First-principles data

Formula  Case  Functional  Remark  Result
silicon adatom on the mixed silicon–tungsten-terminated (103) face of WSi$_2$ in the C11b structure  unreconstructed surface  PBEsol + transition-state theory with r2SCAN vibrations  the same calculation in r2SCAN missed its lab check on pure metals' adatoms; this ideal face wouldn't be stable in equilibrium  log10 of the defect's own diffusion coefficient in cm²/s at 300 °C (across [010]) -9.4
the Mo adatom on Si-terminated C11b MoSi2(101)  ideal cut, lowest-energy termination  r2SCAN + transition-state theory with r2SCAN vibrations  this method missed its lab check on pure metals' adatoms; a lower path may exist; this ideal face wouldn't be stable in equilibrium  log10 of the defect's own diffusion coefficient in cm²/s at 300 °C (across [010]) -15.8
Zr atom adsorbed on Si-terminated C49-ZrSi$_2$(130)  unreconstructed, termination with the lowest surface energy  PBEsol + transition-state theory with r2SCAN vibrations  the same calculation in r2SCAN missed its lab check on pure metals' adatoms; its lowest form is Si vacancy plus Si adatom plus Zr adatom; a lower path may exist; may depend on the cell's size; uses lower magnetic states in which it wasn't relaxed; this ideal face wouldn't be stable in equilibrium  log10 of the defect's own diffusion coefficient in cm²/s at 300 °C (across [001]) -22.9; log10 of the surface mass-transport diffusivity δD in cm³/s at 100 °C (across [001], stoichiometric crystal) -67.7; log10 of the surface mass-transport diffusivity δD in cm³/s at 300 °C (across [001], stoichiometric crystal) -46.7; log10 of the surface mass-transport diffusivity δD in cm³/s at 400 °C (across [001], stoichiometric crystal) -40.9